First-principles data

Crystal, Space group, Case, Functional, Remark, Result
ordered In0.75Ga0.25As, Pmm2, "Al at the In position (Al(In)) (site 2 of 2), substituted fraction x = 1/12", hybrid DFT (HSE06), -, substitution energy E_sub -0.47 eV
AlGa3Se2S2Te2, P1, -, DFT-PBEsol, -, volume per atom 26.5 Å³/atom
Rb2SrZn2Se3S, Cm, -, DFT (LDA), -, me* 0.21 m_0
HfNb2Ge, -, "(001) film, about 8 Å thick (on the ordered crystal's own axes)", hybrid DFT (HSE06), -, mean density of states in a window of roughly ±0.2 eV centred on EF 0.708 states/eV per atom
Mn2CoPtNi8, P2/m, -, AM05, doubtful: it includes the strain energy of another functional's geometry, formation enthalpy -0.03 eV/atom
Al4P3As, P-4m2, "Sn substituting for Al (next to 4 P), 1 in 16", hybrid DFT (HSE06), -, theoretical widest DOS gap near the Fermi level EF 2.015 eV; theoretical electronic gap between occupied and empty levels 0.000 eV
La4CuZn (1 1 0), P4/mmm, thickness t = 5.2 Å, MACE-MPA-0 (machine-learned potential), -, specific surface energy 0.66 J/m²
YGaN2 (11-20), P3m1, thickness t = 5.3 Å, HSEsol, -, theoretical E_gap 2.04 eV
Sc4SiPS2, I-4m2, -, MACE-MPA-0 (machine-learned potential), -, compression modulus 88 GPa
Ni2Cu (0 0 1), I4_1/amd, thickness t = 10.5 Å, vdW-DF2, -, theoretical E_gap 0.00 eV
AlB2-type VB2, P6/mmm, "Ni at the vanadium position (Ni(V)), substituted fraction x = 1/8", MACE-MPA-0 (machine-learned potential), -, substitution energy E_sub 2.88 eV
LaY4Ag (1 0 1), P4/mmm, thickness t = 10.4 Å, hybrid DFT (HSE06), -, theoretical E_gap 0.00 eV
FeCoPdNi, P4mm, -, hybrid DFT (HSE06), -, theoretical E_gap 0.00 eV
TlFeBr3 (0 0 1), Pnma, thickness t = 22.6 Å, DFT-PBEsol, -, net magnetization 0.80 μB per atom
ZrMo2SiC4, P3m1, "(11-20) surface, 8.5 Å film", DFT (r2SCAN), -, avg. NN distance rNN 1.947 angstrom; separation of the film's two opposite outermost atomic planes 7.073 angstrom; separation of the closest pair of atoms 1.784 angstrom
Ga4NPAs2, Pmm2, "Si substituting for P, 1 in 4", hybrid DFT (HSE06), -, substitution energy E_sub 1.97 eV
AgAuCu4I4Br4, Imm2, -, PET-OMat-S (machine-learned potential), -, volume per atom 30.4 Å³/atom
PuSb2 (1 1 0), Cmce, thickness t = 8.6 Å, rVV10, -, net magnetization 1.78 μB per atom
Li3LaAs2, P-3m1, "(10-10) surface, 18.7 Å film", PET-OMat-S (machine-learned potential), -, specific surface energy 1.00 J/m²
Mg2GaAl3O8, R3m, -, DFT-PBEsol, -, onset of the high-absorption region (α ≥ 10/μm) 4.966 eV; reflectivity at 589 nm 9.106 %; n(589 nm) 1.864; extinction coefficient at 589 nm 0.000; n(193 nm) 2.042; extinction coefficient at 193 nm 0.294
Co3In, Pm-3m, -, DFT-PBEsol, -, a-axis lattice constant 3.689 angstrom; calculated density 9.644 g/cm3; avg. NN distance rNN 2.609 angstrom; average distance from Co to its 12 nearest neighbors 2.609 angstrom
LaCo2Zn5, -, "(010) film, about 7 Å thick (on the ordered crystal's own axes), with Ag for the outermost Zn", WC, -, work function Φ 3.84 eV
La4Rh4InGa, C2/m, -, SOGGA, doubtful: it includes the strain energy of another functional's geometry, formation enthalpy -0.67 eV/atom
Ge2Si7C, R3m, "neutral Si-site vacancy (V(Si)) (site 5 of 7), 30-atom supercell", DFT (r2SCAN), -, average outward breathing displacement of the defect's nearest neighbours -0.600 angstrom; largest host-atom relaxation distance 2.270 angstrom
3R-TaSe2, R3m, -, MS2, -, mean density of states in a window of roughly ±0.4 eV centred on EF 0.639 states/eV per atom
CdZn2STe2, C222, -, DFT-PBEsol, -, formation enthalpy -0.34 eV/atom
Ti3Co5, Cmmm, "Mg substituting for Ti (10-fold site), 1 in 12", DFT-PBEsol, -, mean density of states in a window of roughly ±0.4 eV centred on EF 0.855 states/eV per atom; spin polarisation in the vicinity of the Fermi level -18.24 %; net μ_spin per cell 3.678 μB; maximum atom-resolved spin moment 0.750 μB
Cs2MoOF5 (1 0 0), I4mm, thickness t = 12.9 Å, hybrid DFT (HSE06), -, valence band maximum below the vacuum level 5.83 eV
Y2Rh3Cu, R-3m, "Au substituting for Cu, 1 in 4", hybrid DFT (HSE06), -, substitution energy E_sub -0.26 eV
ordered Mg4.5Cd0.5Au3, P-31m, well-separated dopants, hybrid DFT (HSE06), -, mean density of states in a window of roughly ±0.4 eV centred on EF 0.281 states/eV per atom
Pt6Ag5 (1 0 0), C2/m, thickness t = 22.1 Å, DFT (r2SCAN), -, specific surface energy 1.80 J/m²
Cd7Se3Te4, P1, "As at the Te position (As(Te)) (site 2 of 4), substituted fraction x = 1/8", hybrid DFT (HSE06), -, theoretical widest DOS gap near the Fermi level EF 1.044 eV; theoretical electronic gap between occupied and empty levels 0.000 eV